* Ra(H2S)(SH)2 (Pmc21): r2SCAN+rVV10 m*_DOS,h 3.8 m_0, valence band effective density of states Nv at 300 K 1.8e+20 per cm³, splitting of the top two valence bands 0.00 eV